Simulation summary

We ran r2SCAN on r2SCAN+rVV10 geometries on a free-standing (001) film of 6 cation layers cut from antipolar orthorhombic (Pbca) Hf0.5Zr0.5O2 (indexed on a 10.0 × 5.2 × 5.1 Å cell, Hf and Zr in alternate planes, bare, doped with 2 La for Hf and 1 O vacancy per 53 Å² cell, dopants in the second cation layer) (remark: the same calculation in r2SCAN+rVV10 missed its lab check; the doped film is only metastable with the dopants in the middle) and found that its La segregation energy with respect to the middle of the slab (negative values favour segregation) is -0.702 eV per La.